DFT results

When a (102)-oriented surface of orthorhombic NaYIrO₄ (space group Pnma, no. 62) is calculated with DFT-r2SCAN, the surface energy is 1.32 J/m².

When the (0001) surface of LiScO2 (space group R-3m) is calculated with DFT-r2SCAN (remark: may be polar), the surface energy is 2.85 J/m².

We ran HSE06, as a correction to r2SCAN on a (010)-oriented surface of γ-C2S (space group Pnma, no. 62) (against: SiC) (remark: about 0.4 eV more on a face of like energy) and found that its ionisation energy by HSE06 is 5.93 eV and its electron affinity by HSE06 is 0.00 eV.

When tetragonal NaCuO (space group I4/mmm, no. 139) is calculated with DFT-r2SCAN, the density is 3.82 g/cm³, the energy above competing phases is -50 meV/atom and the cohesive energy is 3.71 eV/atom.

When monoclinic NaSn₂Te₃ (space group C2/m, no. 12) is calculated with DFT-HSE06, the calculated band gap is 0.00 eV.

When the (001) surface of Ag2HgGeSe4 (space group I-42m) is calculated with RPBE (remark: relaxed again to a volume 10% larger than its try's), the adsorption energy of H by RPBE is 0.79 eV.

When D022 vanadium trialuminide is calculated with DFT-r2SCAN, the density is 3.79 g/cm³, the cohesive energy is 4.20 eV/atom and the states at Fermi level is 0.171 per eV per atom.

We ran DFT-r2SCAN on orthorhombic TiV₃ (space group Cmmm, no. 65) and found that its largest atomic moment is 1.08 μB, its magnetisation is 0.00 T, its size of the spin polarisation at Fermi level is 0.00 % and its lead of parallel spins over the best other order is -34 meV per magnetic atom.

When the (100) surface of Ta5Be2As (space group I4/mcm) (slab: large) is calculated with RPBE, the adsorption energy of O by RPBE is -2.782 eV.

When the (110) surface of MnAuSn (space group F-43m) is calculated with DFT-r2SCAN, the surface energy is 1.05 J/m².

We ran DFT-r2SCAN on ErRh3Zn2 (space group P-3m1) and found that its shear modulus is 60 GPa and its Young's modulus is 159 GPa.

When hexagonal Ta₁₆C₈SbAs₇ (space group P6̄m2, no. 187) is calculated with DFT-r2SCAN, the formation energy is -0.61 eV per atom.